Computed values

reaction Ru(C2H5)Cp(CO)2* → Ru(C2H4)Cp(CO)2* + H* on Ru(0001) precovered with 3.1 C2H5 per nm², periodic surface cell of 1.59 square nanometres / RPBE//rev-vdW-DF2 (remark: the barrier may be too high, as the path starts above the reactants' lowest state) / apparent activation energy relative to the gas-phase reactant: 1.58 eV / change in apparent activation energy relative to the clean surface, both measured from the gas phase: 0.94 eV
dissociation of adsorbed CH3CH2CH2CH2 into adsorbed CH3CH2CHCH2 and H on Ir(111) / rev-vdW-DF2 / r(C···H) of the scissile bond in the transition structure: 1.51 Å / rigid-slab imaginary frequency at the first-order saddle point, given as a positive number: 709 cm^-1 / net charge on the adsorbate at the saddle point (Bader partitioning): 0.03 e / zero-point vibrational energy correction to the forward reaction barrier: -0.10 eV
wurtzite AlN doped with 4.17% Sc on the cation sites, zero stress, single Al46Sc2N48 SQS, homogeneous polarization switching via the nonpolar h-BN-like phase / r²SCAN+rVV10 / cell volume per cation at the saddle point: 19.90 Å^3 / c/a at the transition state: 1.305 / calculated band gap (at the transition state): 3.8 eV
amorphous Al2O3 with 7.2 OH per nm², tetrakis(dimethylamido)hafnium adsorbed on a full inhibitor layer of (dimethylamino)trimethylsilane (bound by SiMe3(NMe2) + H* → SiC3H9* + C2H7N; 2.7 per nm²), 1.11 nm² cell / optB88-vdW//r²SCAN+rVV10 (remark: not checked against measurements; one patch of a glass that a learned potential made; the slab has a lower form) / adsorption energy for molecular (undissociated) adsorption, negative if favourable: -1.06 eV
tetragonal (P42/nmc) Hf0.5Zr0.5O2 with W on 6.25% of the cation sites and compensating vacancies on 3.12% of the cation sites, stress-free, one quasi-random Zr15Hf14W2O64 cell / HSE06 on r²SCAN+rVV10 geometries (remark: not checked against measurements; the tetragonal cell is distorted, and is tetragonal only on average) / calculated band gap (counting any defect levels): 4.4 eV
amorphous SiO2 bearing 4.1 OH groups per square nanometer, C atom (in CH3O3S; bonded to 3 H and S) of the adsorbed product of the step OH* + MeSO3H → O3SMe* + H2O, adsorbate coverage of 0.69 per nm² / HSE06 ΔSCF on r²SCAN+rVV10 geometries (remark: not checked against measurements; one small patch, and a learned potential made the glass; the surface is metastable, as it has a lower form; the product may have lower forms) / C 1s CLS (ref.: C bonded to 3 H and S in MeSO3H gas): -0.04 eV
bare Si0.5Ge0.5(100), with buckled dimers (p(2×2)), reaction SiH3Cl → SiH3* + Cl*, 1.22 nm² cell, gas at 10 Pa / transition-state theory on optB88-vdW//r²SCAN+rVV10 (remark: r2SCAN+rVV10 missed its lab check on sticking probabilities; a by-product's leaving isn't counted; a lower path may exist; no saddle was found; one random arrangement of the alloy; the product can fall back, so it assumes a further step that takes 1 s) / log₁₀ of the net reaction rate per surface site (s⁻¹) at 150 °C, side reactions ignored: 4.5 / log₁₀ of the net reaction rate per surface site (s⁻¹) at 250 °C, side reactions ignored: 2.6 / log₁₀ of the net reaction rate per surface site (s⁻¹) at 350 °C, side reactions ignored: 0.5 / log₁₀ of the net reaction rate per surface site (s⁻¹) at 450 °C, side reactions ignored: -1.1
polar orthorhombic Hf0.5Zr0.5O2 (space group 29) with cation-site Sr at 3.12% and compensating O vacancies on 1.56% of the O sublattice, film orientation (001), biaxial strain +3%, alloy model: one Zr16Hf15SrO63 SQS, domain state: single, tensor axes: 1 = long axis, 3 = P direction from the fluorite reference / DFT (LDA) (remark: not checked against measurements) / piezoelectric modulus d33,f of a laterally clamped film along the surface normal: -7.64 pm/V
a-InGaZnO4, O atom (neighbours Zn at 1.95 Å (which has 4 O), Ga at 1.96 Å (5 O), Zn at 2.05 Å (5 O), In at 2.13 Å (5 O); 2.54 Å from the defect) at interstitial H (charge -1; as H on metal; nearest metals Zn at 1.7 Å, In at 1.8 Å, Ga at 2.9 Å, Zn at 3.0 Å and In at 3.2 Å) / LAK on r²SCAN geometries (remark: such values missed their lab check; a learned potential made the glass; usually not the lowest form at this charge; includes a lasting rearrangement of the glass) / ¹⁷O QCC (C_Q): 1.89 MHz / ηQ: 0.50
monoclinic (P21/c) HfO2 with Sn on 6.25% of the cation sites, clamped to the polar phase's (111) plane at 0% biaxial strain, in its own lowest orientation, one quasi-random Hf30Sn2O64 cell / r²SCAN+rVV10 (remark: the monoclinic phase is strongly distorted) / average Born effective charge of Sn: 4.41 e / average Born effective charge of Hf: 5.19 e / average Born effective charge of O: -2.57 e
amorphous In-Zn-O with In:Zn = 1:3, O atom (neighbours Zn at 1.84 Å (which has 3 O), Zn at 2.01 Å (4 O), Zn at 2.08 Å (4 O), Zn at 2.35 Å (5 O); 3.54 Å from the defect) at an O vacancy (charge +2; the missing O was bonded to 1 In and 3 Zn; nearest metals In at 2.1 Å, Zn at 2.3 Å, Zn at 2.7 Å, Zn at 3.1 Å and Zn at 3.2 Å) / LAK ΔSCF on r²SCAN geometries (remark: not checked against measurements; a learned potential made the glass; without the cell's charged background, about 0.2 eV higher per unit of positive charge) / ΔEB(O 1s) with respect to the pristine-film O average: 0.10 eV
wz-CoO(0001) with 5.7 bridging OH nm⁻², as a model of the native oxide on cobalt, reaction O-H* + Ru(EtCp)2 → O-Ru(EtCp)* + EtCpH (Ru(EtCp)2 = bis(ethylcyclopentadienyl)ruthenium) at a full inhibitor layer of acetylacetone (enol) (bound by Hacac + OH* → C5H7O2* + H2O; 2.8 per nm²), 1.40 nm² periodic slab model / rev-vdW-DF2//r²SCAN+rVV10 (remark: not checked against measurements; other bonds change too; this method nearly closes the oxide's gap) / energy of the adsorbed products relative to the separated reactants: 2.67 eV / ΔE_rxn (separated reactants → separated products): 2.34 eV